transition state of the gas-phase reaction HfCpCl3 + Si(OCH3)(OSiH3)3 → Hf(CH3O)Cl3 + Si(OSiH3)3(cyclo[CHCHCHCHCH]), singlet path; second reactant: a molecular model of a methoxy group; surface modeled: silica by ωB97X-D3(BJ) (remark: another of the model's groups binds in the highest saddle, which may lie too low) → Mayer bond order for the Hf-C bond being cleaved 0.80, Mayer bond index for the forming Hf-O bond 0.49